compound	system	functional	remark	result
W native oxide, modeled as a-WO3 with 4.1 OH/nm²	reaction O-H* + butanal → O-(butanal·H)*, 1.46 nm² surface unit cell	rev-vdW-DF2//r2SCAN+rVV10	not checked against measurements; one patch of a glass that a learned potential made	final-state energy with products adsorbed, relative to reactants at infinite separation -0.69 eV
gas-phase reaction Nb(nPr)F4 → NbF4 + nPr	-	a collision-limit estimate on PBE0-D3(BJ)	not checked against measurements	upper bound on log10(k∞/s⁻¹) at 200 °C -3.5; upper bound on log10(k∞/s⁻¹) at 300 °C 0.6; upper bound on log10(k∞/s⁻¹) at 400 °C 3.5
gaseous SnMe3(NMe2)	name: (dimethylamido)trimethyltin	PBE0-D3(BJ)//ωB97X-D3(BJ)	not checked against measurements	IP_vert 7.42 eV; adiabatic ionization energy 6.83 eV
gas-phase reaction GaH2I → GaH + HI	-	r2SCAN-D4//PBE0-D3(BJ)	not checked against measurements	molar enthalpy of reaction, Δ_rH_m, at 298 K 209.8 kJ mol⁻¹
Ru(0001), with a quarter layer of O in hcp hollows (2×2)	surface Ru atom (bonded to 9 Ru, and to C of the adsorbate; 1.2 Å below the adsorbate-free surface's top heavy atom; one of 2 alike) beside intact adsorbed MgCp2, coverage 0.99 per nm²	PBEsol ΔSCF on r2SCAN+rVV10 geometries	its lab check passed, but had no case like this; partly dissociated, with a bond stretched by over 18%	BE(Ru 3d5/2) relative to the Fermi edge with single-line experimental calibration 279.66 eV; Ru 3d5/2 chemical shift referenced to the substrate's own Ru 3d5/2 line -0.33 eV
interstitial H in amorphous In-Ga-Zn oxide (In:Ga:Zn = 2:1:3)	162-atom sample no. 4	DD-PBE0	a learned potential made the glass; the activation energy is too high, to judge by measurements; the highest saddle's energy is only estimated	macroscopic migration barrier, highest saddle on the easiest long-range path minus deepest-site energy, q = +1 1.33 eV
amorphous TiO2 with 4.1 OH per nm²	reaction HfCp(OMe)3 → Hf(C5H5)(OMe)2* + OMe* (HfCp(OMe)3 = (cyclopentadienyl)trimethoxohafnium), 1.46 nm² cell, gas at 10 Pa	transition-state theory on r2SCAN+rVV10	this method missed its lab check on sticking probabilities; one patch of a glass that a learned potential made; the saddle may be that of another motion; with estimated vibrations	log10 of the attempt frequency for reaction from the adsorbed state in s⁻¹ at 250 °C 14.0; common logarithm of the forward reaction rate coefficient (per second, from the adsorbed state) at 250 °C 7.6
gas-phase dissociation HCOOMe⁺ → OCH3 + HCO⁺	parent molecule: methyl formate	ωB97M-V//ωB97X-D3(BJ)	not checked against measurements	fragmentation energy at 0 K 1.75 eV
amorphous In-Ga-Zn oxide (In:Ga:Zn = 2:1:2)	O atom (bonded to 1 In and 2 Zn; 3.52 Å from the defect) at an O vacancy holding one H (charge +1; as H on metal; the missing O was bonded to 1 In, 1 Ga and 1 Zn; nearest metals Ga at 1.6 Å, Zn at 2.0 Å, In at 2.4 Å, Zn at 3.5 Å and Zn at 3.7 Å)	HSE06 on r2SCAN geometries	such values missed their lab check; a learned potential made the glass	C_Q (e²qQ/h) of ¹⁷O 3.89 MHz
clean Mo(110)	ordered monolayer of the carboxylic acid C12H24O3 (R-COOH → RCOO* + ½ H2, R = 11-hydroxyundecyl), grafting density 3.58 molecules/nm², 1 per simulation cell	BEEF-vdW on rev-vdW-DF2 geometries	not checked against measurements; a carboxylate has bent over, and binds through its carbon too	average reaction energy per adsorbate (uncoated surface and gas as reference, negative = favourable) -2.58 eV
amorphous InGaZnO4	In atom (neighbours O at 2.11, 2.14, 2.15, 2.15, 2.18 and 2.34 Å; nearest metal Ga at 3.07 Å; 4.5 Å from the defect) at interstitial H (charge 0; as H on metal; nearest metals Zn at 1.7 Å, In at 2.1 Å, In at 2.7 Å, In at 3.1 Å and Ga at 3.3 Å)	r2SCAN meta-GGA	a learned potential made the glass; the structure isn't a minimum in HSE06; this form is never the stable one in HSE06	integrated s spin density within the atom's PAW sphere -0.002 electrons; p-orbital spin population in the atom's PAW sphere 0.002 electrons; spin-up minus spin-down d occupation in the atom's PAW sphere 0.005 electrons
O vacancy in an m-ZrO2(010) stack contacted on both sides by TiN(001) electrodes	interface #2, 4.3 Å from the electrode's outermost atomic layer, in the monoclinic phase of ZrO2, CN = 3 (Zr), 9.2×10¹³/cm²	HSE06 hybrid DFT	one site in one model; includes a wider rearrangement of the stack; not checked against measurements	E^f at E_F of the metal electrode, vs. O2 molecules 5.74 eV; scavenging energy to move this site's O into the electrode (negative if favourable) (on an inner site of the electrode's N in its middle plane, which is pushed towards the interface or into it) 7.34 eV; gettering energy of this site's O at pre-existing N vacancies in the electrode (negative = favorable) 1.76 eV; energy to move O from this site to the nearer interface (negative if favorable) 0.42 eV
bare Ru(0001) versus methylated amorphous SiO2 (a model of SiOCH), with 2.8 Si-CH3 and 1.4 OH per nm²	initial uptake of (2,4-dimethylpentadienyl)(ethylcyclopentadienyl)ruthenium after the inhibitor acetylacetone (enol) (100 Pa; a full layer wherever it stays), precursor at 10 Pa	transition-state theory on optB88-vdW//r2SCAN+rVV10 (no better than guessing on published processes)	r2SCAN+rVV10 missed its lab check on sticking probabilities; first steps on ideal surfaces, not a film's selectivity; one patch of a glass that a learned potential made; the slab may have a lower form; this approach missed its lab check on selectivity; uptake on Ru(0001) may be too high; uptake on SiOCH may be too low	orders of magnitude by which uptake on Ru(0001) is faster than on SiOCH at 250 °C -1.1; orders of magnitude by which uptake on Ru(0001) is faster than on SiOCH at 350 °C -1.3
Ge (Fd-3m) with C on 0.463% of the Ge sites (2.0×10²⁰ cm⁻³)	periodic array of neutral dopants, at the undoped r2SCAN lattice, no spin-orbit coupling, conduction band edge taken at L	LAK on r2SCAN geometries	not checked against measurements	rms electron–defect scattering matrix element of the dopant multiplied by supercell volume Ω, for q = 1.11 Å⁻¹ at 0.03 eV from the conduction band edge 150 eV Å³
amorphous SiO2 with one OH group per six Si atoms (Si36O75H6 model)	reaction Si-O + NH3 → Si-NH2 + H-O of one molecule with one Si-O bond, local environment of one typical 1.62 Å bond before the molecule approaches: 4 O around the attacked Si, 2 Si around the departing O, with a 137° bond angle at the latter	r2SCAN+rVV10	the glass is a bond-switching model	q_Bader(attacked Si) 3.27 e; atoms-in-molecules (AIM) net charge of the leaving oxygen -1.63 e
e + B(SiCl3)Cl2 → Cl + B(SiCl3)Cl+ + 2e (dissociative ionization, gas phase)	-	PBE0-D3(BJ)//ωB97X-D3(BJ)	not checked against measurements	thermodynamic energy threshold E_thr at 0 K 12.40 eV